Computed values

Formula, Space group, Theory, Formation enthalpy [eV atom⁻¹]
BaSn, Cmcm, r²SCAN, -0.85
NaHoCl₄, P-1, r2SCAN+rVV10, -2.52
pyrochlore Y₂V₂O₇, -, r2SCAN+rVV10, -3.31
BeFeTe₂, P-4m2, r2SCAN+rVV10, -0.17
Sr3Rh4Pb13, Pm-3n, r²SCAN, -0.38
Sc₃MgCu₄, R-3m, r²SCAN, -0.23
Dy7AlS5, Cmcm, r²SCAN, -1.84
Cu₂FeI₄, I-42m, HSE06, -0.49